Computed values

compound & symmetry & theory & average DOS within approximately ±0.2 eV of the Fermi level [states/eV per atom] \\
\hline
TiTa$_{2}$HfN$_{2}$ & Pm, no. 6 & HSEsol & 0.208 \\
VHfC & Fmmm, no. 69 & hybrid DFT (HSE06) & 0.405 \\